compound, space group, system, functional, remark, result
vacuum-separated Hf0.5Zr0.5O2 (101) slab containing 6 cation planes and constructed from the tetragonal structure (space group P42/nmc), -, "indexed on a 3.6 × 3.6 × 5.2 Å cell, Hf and Zr in alternate planes, with 2 H2O taken up on each face, doped with 2 La for Hf and 1 O vacancy per 45 Å² cell, dopants in the second cation layer at the face with the higher vacuum level before doping", LDA on r2SCAN+rVV10 geometries, the same calculation in r2SCAN+rVV10 missed its lab check; the doped film is only metastable with the dopants in the middle, La segregation energy with respect to the middle of the slab (negative values favour segregation) -0.288 eV per La
zinc-blende ZnSe, F-43m, Pd on Zn's site, r2SCAN, the spin is unsure, "no. of unpaired electrons for defect charge 0 2; no. of unpaired electrons for defect charge -1 1; local magnetic moment on the Pd atom in charge state 0, within its PAW sphere 0.90 Bohr magnetons; local magnetic moment on the Pd atom in charge state -1, within its PAW sphere 0.58 Bohr magnetons"
a shorted capacitor of wurtzite AlN (0001) between Al(111) electrodes, -, "8 cation planes thick, fcc Al strained to fit the film, abrupt single-domain model, polarized from bottom to top, with one N vacancy in the layer of cation plane 5 from the bottom, one per 58 Å², neutral cell, planes counted from the interface that the polarization points away from", r2SCAN+rVV10, not checked against measurements; an electrode reconstructed, defect-induced band shift in cation layer 7 with respect to the Fermi level -0.52 eV; defect-induced band shift in cation layer 8 with respect to the Fermi level -0.12 eV
monoclinic ZrO2, P21/c, "C on O's site next to Ti on Zr's site, charge +1, spin 1/2, on the O site with 3 Zr at a mean 2.09 Å, about C1 symmetry, nucleus: Zr with 6 O at 2.04 to 2.28 Å and 1 C at 2.39 Å, 2.39 Å from the atom with the most spin", HSE06, "not checked against measurements; this charge is never the stable one; the sign means little, as η is near 1", CQ(⁹¹Zr) -25.0 MHz; quadrupole asymmetry parameter 0.98